According to HISS, an O vacancy with 2 Al in place of 2 Hf beside it near the interface of monoclinic HfO2(001) on amorphous SiO2 (0.7 Å into the monoclinic HfO2 from interface 1) (remark: one site in one model; one charge is only metastable; the same calculation in HSE06 missed its lab check) has a transition level above valence band of monoclinic HfO2 (0/-1) of 6.56 eV.